formula  space group  theory  atomic volume [Å³ per atom]
MnCr5  Cmmm  PET-OMat-S (machine-learned potential)  11
BaPbO₂  P4/mmm, no. 123  r²SCAN  19